Computed values

Task: estimate the HSE06 result for an O vacancy holding two H in amorphous InGaZnO4 of low density (4.75 g/cm³) (mean over sites, Fermi level at the conduction band minimum, against ½O2 and ½H2) (remark: a learned potential made the glass; not checked against measurements).
Answer: defect formation energy, q = +2 3.24 eV and defect formation energy, q = 0 3.58 eV

Task: estimate the RPBE//rev-vdW-DF2 result for PO adsorbed on the Ru (10-15) facet (remark: the same calculation in rev-vdW-DF2 missed its lab check).
Answer: ΔE_f (vs. H2O(g), PH3(g), H2(g)) -2.03 eV

Q: What does rev-vdW-DF2 give for Mo(PF2)2(PF3)2 adsorbed on the Mo (110) facet (remark: this method missed its lab check; some starts fell apart, so it may be short-lived)?
A: The formation energy (reference phases: Mo(s), HF(g), PH3(g), H2(g)) is -9.93 eV.